Simulation summary

Si-site vacancy in the interface region of Al2O3 on a 4H-SiC(0001) substrate, within the 4H-SiC layer, 1.4 Å from its C-polar (000-1) face adjoining Al2O3 at interface 2, site bonded to 4 C; TASK (remark: one site in one model; a metastable level in HSE06; the defect moves or rebonds away from this site; the same calculation in HSE06 missed its lab check); transition level above valence band of 4H-SiC (+1/0): 2.33 eV
near-interface Si vacancy at nitrided SiO2 on the polar faces of 4H-SiC, 0.6 Å into the 4H-SiC from interface 1, the Si face, (0001), of 4H-SiC against nitrided SiO2, at a site bonded to 3 C + 1 N; TASK (remark: one site in one model; a metastable level in HSE06; the defect moves or rebonds away from this site; a broken-symmetry spin state; the same calculation in HSE06 missed its lab check); transition level above valence band of 4H-SiC (+1/-1): 1.14 eV; transition level above valence band of 4H-SiC (0/-1): 0.85 eV